First-principles data

crystal, symmetry, system, theory, remark, net moment [μB per atom]
Zn4Au2EuSrGe2, Amm2, -, HSE06, -, 0.7
Fe, P6/mmm, "(11-20) surface, 3.8 Å film", r2SCAN, -, 2.9
CrMn4Ti3, Im-3m, -, PBEsol, -, 0.1
IrCo4Pt, P-3m1, "(10-10) surface, 11.3 Å film", HSE06, -, 1.5
ScGdO3 (001) surface, P2_1/m, 12.0-Å-thick slab, HSE12s, -, 1.4
Co3U2Si, P6_3/mmc, -, PBEsol+SOC, -, 0.0
BiIrBa2O6, P-1, -, HSEsol, doubtful, 0.2
CrRh3, Pm-3m, -, PBEsol+SOC, -, 0.3
Cu2Co5 (11-20) surface, R-3m, 3.7-Å-thick slab, LDA, -, 1.3
LaCrS3, Pnma, -, HISS, -, 0.6
NiCo2AgF8, Cmmm, -, PBEsol, not the ground state, 0.8
MgNi5, -, "(010) film, about 11 Å thick, with Au for the outermost Ni", r2SCAN, -, 0.2
PdCa3Ba, -, "(10-10)-cut slab, ~14 Å thick, indexed on the ordered crystal's axes, outermost Ba replaced by Eu", r2SCAN, -, 0.8
VZr3Se8, R-3m, -, r2SCAN+D3(BJ), -, 0.1
Al3Mn4Ta (110) surface, P4/mmm, 6.3-Å-thick slab, HISS, -, 1.8
PtNi4, I4/m, "(110) surface, 8.0 Å film", HSE06, -, 0.9
Zn2Fe (001) surface, I4_1/amd, 5.4-Å-thick slab, HSEsol, -, 0.9
Cs2KMoCl6, Fm-3m, -, optPBE-vdW, -, 0.3
Fe7Zr6, R-3m, -, PBEsol, -, 0.6
Ga2NiRh3 (110) surface, P4/mmm, 8.4-Å-thick slab, PBEsol, -, 0.2
InPd2Ti2, -, "(100)-cut slab, ~11 Å thick, indexed on the ordered crystal's axes, outermost Pd replaced by Ag", PBEsol, "doubtful: the cells may be in different spin or electronic states, so their differences needn't come from the stated change", 0.2
NaFeF3, Pnma, "(001) surface, 8.1 Å film", PBEsol, -, 0.8
Co2CuSrF8 (010) surface, Cmmm, 7.2-Å-thick slab, r2SCAN, doubtful, 0.6
NdTeCl, P4/nmm, -, v2-sregTM, -, 1.0